tetragonal BaPt2Au4 in #139
functional: PBEsol
bulk elastic modulus: 140 GPa

rhombohedral Sn4PbSi3 in #160
functional: HISS
bulk elastic modulus: 58 GPa

orthorhombic Ti2GaGe3 in #38
functional: HSE06
bulk elastic modulus: 124 GPa

tetragonal CaLa2Ga3 in #123
functional: BEEF-vdW
bulk elastic modulus: 44 GPa

hexagonal LaNiSn in #194
functional: r²SCAN
remark: doubtful: it relaxed to a cell whose proportions differ from the given one's by over 8%
bulk elastic modulus: 76 GPa

cubic Ru3Pt in #221
functional: r²SCAN
bulk elastic modulus: 324 GPa

tetragonal CaFeMnP2 in #119
functional: PBEsol
bulk elastic modulus: 104 GPa

tetragonal Ca2ScAg3 in #123
functional: HSE06
bulk elastic modulus: 46 GPa

tetragonal K2Na2SeTe in #99
functional: PET-MAD-S 1.6 (machine-learned potential)
bulk elastic modulus: 21 GPa

AlSiS3 in C2/m
functional: rVV10
bulk elastic modulus: 28 GPa

cubic HfMo3N4 in #221
functional: PBEsol
bulk elastic modulus: 336 GPa

half-Heusler LiAlSn
functional: PBEsol
bulk elastic modulus: 48 GPa